| crystal | symmetry | case | method | work function [eV] |
|---|---|---|---|---|
| WMoGe$_2$Si$_2$(110) surface | P4/mmm | 4.6 Å thick layer | PBEsol | 4.52 |